We ran r²SCAN on polar orthorhombic (Pca21) HfO2 with N on 3.12% of the anion sites and compensating vacancies on 1.56% of the O sites ((111) film at 0% biaxial strain, Hf32O61N2 cell, single domain, axis 1 the long one and 3 along the polarization as counted from fluorite) (remark: not checked against measurements) and found that its stiffness matrix element C44 is 92 GPa, its stiffness matrix element C55 is 88 GPa and its stiffness matrix element C66 is 126 GPa.

We ran r²SCAN+rVV10 on HfO2:Y (Pca2₁, 6.25% cation-site substitution, 1.56% of O sites vacant for charge balance) ((001) film at +2% biaxial strain, one quasi-random Hf30Y2O63 cell, single domain, axis 1 the long one and 3 along the polarization as counted from fluorite) (remark: not checked against measurements) and found that its stiffness matrix element C44 is 86 GPa, its stiffness matrix element C55 is 67 GPa and its stiffness matrix element C66 is 104 GPa.